DFT results

formula  space group  system  functional  hole effective mass (harmonic mean over directions) [mₑ]
C10H7F2N3O  P-1  at 1.5 GPa  PBEsol+D3  2.068